With r²SCAN+U, we obtain for FeAl3O6 in Pna2_1 a density of 4.10 g/cm³ and an energy above competing phases of 28 meV/atom. With DFT-r2SCAN, we obtain for Rh2TiAl in I4/mmm a density of 8.31 g/cm³, a cohesive energy of 5.87 eV/atom and a states at Fermi level of 0.314 per eV per atom. With r²SCAN+U+rVV10, we obtain for FeCrBr4 in P2_12_12 a density of 4.62 g/cm³ and an energy above competing phases of 43 meV/atom. With DFT-r2SCAN, we obtain for Hf2SnO6 in P4_2/mnm a density of 8.48 g/cm³, an energy above competing phases of 48 meV/atom and a cohesive energy of 6.78 eV/atom. With DFT-r2SCAN, we obtain for LiMn2TeO6 in Pc a density of 5.11 g/cm³, an energy above competing phases of 77 meV/atom and a cohesive energy of 4.49 eV/atom. With r²SCAN+U, we obtain for Sr2CoSbO6 in C2/m (no spin) a density of 6.36 g/cm³. With DFT-r2SCAN, we obtain for LiGeBO4 in I-4 a density of 3.66 g/cm³ and an energy above competing phases of -17 meV/atom. With DFT-r2SCAN, we obtain for YAu5 in F-43m a density of 15.28 g/cm³, an energy above competing phases of 47 meV/atom, a cohesive energy of 4.01 eV/atom and a states at Fermi level of 0.49 per eV per atom. With DFT-r2SCAN, we obtain for Rb2GdGaSi4O12 in C2/c a density of 3.78 g/cm³, an energy above competing phases of -21 meV/atom and a cohesive energy of 6.00 eV/atom. Calculations on Rh3Be5 in I4/mmm with DFT-PBE yield a density of 7.19 g/cm³, an energy above competing phases of -4 meV/atom, a cohesive energy of 5.01 eV/atom and a states at Fermi level of 0.21 per eV per atom. With DFT-PBE, we obtain for Tb2ReOs3 in P6_3/mmc a density of 16.22 g/cm³, an energy above competing phases of -6 meV/atom and a states at Fermi level of 1.08 per eV per atom. With DFT-r2SCAN, we obtain for Tl2AlF5 in P4/mbm a density of 6.15 g/cm³, an energy above competing phases of 12 meV/atom and a cohesive energy of 4.44 eV/atom. With DFT-r2SCAN, we obtain for Gd2Th3C in R-3m a density of 9.69 g/cm³, an energy above competing phases of 66 meV/atom, a cohesive energy of 5.68 eV/atom and a states at Fermi level of 1.15 per eV per atom. With r²SCAN+U, we obtain for Ag2MoO3(SeO3) in P6_3 a density of 5.58 g/cm³ and an energy above competing phases of 76 meV/atom. Calculations on Mn2Fe3Al3 in I4/mmm with DFT-r2SCAN yield a density of 5.84 g/cm³, an energy above competing phases of 55 meV/atom, a cohesive energy of 4.10 eV/atom and a states at Fermi level of 0.49 per eV per atom. Calculations on C14 Nb2Co3Si with DFT-r2SCAN yield a density of 8.60 g/cm³, an energy above competing phases of 33 meV/atom, a cohesive energy of 5.64 eV/atom and a states at Fermi level of 1.01 per eV per atom. Calculations on strontium metatantalate in P4/mmm with DFT-r2SCAN yield a density of 7.35 g/cm³, an energy above competing phases of 26 meV/atom and a cohesive energy of 7.13 eV/atom. With r²SCAN+U+rVV10, we obtain for Mn7S2Cl10 in P2/m a density of 3.22 g/cm³ and an energy above competing phases of 19 meV/atom. With r²SCAN+U, we obtain for NiMn3O5 in Cmcm a density of 5.54 g/cm³ and an energy above competing phases of 104 meV/atom. Calculations on Hg2S in Cmcm with r²SCAN+rVV10 yield a density of 9.58 g/cm³, an energy above competing phases of 56 meV/atom and a cohesive energy of 1.63 eV/atom. With DFT-r2SCAN, we obtain for fluoroperovskite caesium calcium fluoride a density of 4.15 g/cm³, an energy above competing phases of -11 meV/atom and a cohesive energy of 4.82 eV/atom. With r²SCAN+rVV10, we obtain for Rb2Sn2O5 in C2/m a density of 4.89 g/cm³ and a cohesive energy of 4.27 eV/atom. Calculations on NiV3S6 in P-1 (no spin) with DFT-r2SCAN yield a density of 4.29 g/cm³, a cohesive energy of 4.58 eV/atom and a states at Fermi level of 0.776 per eV per atom. With DFT-r2SCAN, we obtain for Mn4AsTe3 in P-6m2 a density of 6.19 g/cm³, a cohesive energy of 3.28 eV/atom and a states at Fermi level of 0.29 per eV per atom. Calculations on Th3Zr2Pt5Sn5 in P3m1 with DFT-r2SCAN yield a density of 11.39 g/cm³, an energy above competing phases of 65 meV/atom and a cohesive energy of 6.03 eV/atom. Calculations on CoThN in P4/nmm with DFT-r2SCAN yield a density of 10.58 g/cm³, an energy above competing phases of 177 meV/atom, a cohesive energy of 6.13 eV/atom and a states at Fermi level of 0.25 per eV per atom. With DFT-r2SCAN, we obtain for Na2Ca6O7 in P-3m1 a density of 3.00 g/cm³, an energy above competing phases of 45 meV/atom and a cohesive energy of 5.10 eV/atom. With DFT-r2SCAN, we obtain for BaPb2F6 in I4/mmm a density of 6.79 g/cm³, an energy above competing phases of 6 meV/atom and a cohesive energy of 4.53 eV/atom. With DFT-PBE, we obtain for Na2LiCuS2 in Ibam a density of 2.89 g/cm³, an energy above competing phases of 30 meV/atom and a cohesive energy of 3.17 eV/atom. Calculations on CdGaAlTe4 in Pc with DFT-r2SCAN yield a density of 5.17 g/cm³, an energy above competing phases of 7 meV/atom and a cohesive energy of 2.89 eV/atom. Calculations on beta-beryllium monoxide with DFT-r2SCAN yield a density of 2.92 g/cm³ and a cohesive energy of 6.28 eV/atom. Experimentally, it has a density of 2.69 g/cm³ (rutile, high-temperature form, above about 2050 C). Experimentally, BeO (P63mc) has a cohesive energy of 1170 kJ/mol, or 6.063 eV per atom (enthalpy of atomization). Calculations on VP2O7 in C2/c with DFT-PBE yield a density of 2.83 g/cm³, an energy above competing phases of 19 meV/atom and a cohesive energy of 5.60 eV/atom.